First-principles data

We ran r²SCAN on a (101̄1)-oriented surface of trigonal lithium cerium phosphide Li₂CeP₂ (P3̄m1) (Li-terminated, with P beneath) and found that its direction-averaged surface stress (tensile positive) is 0.9 N/m. When a (0 0 1)-oriented surface of orthorhombic ErIrGa intermetallic (Pnma) (Er-terminated, with Ir beneath) is calculated with r²SCAN, the direction-averaged surface stress (tensile positive) is 1.0 N/m.